Calculated properties

According to LDA, C₁₀H₆Tl₂F₄N₄ (space group C2/m, No. 12) (external pressure of 2 GPa) has an electron effective mass of 1.58 m_e.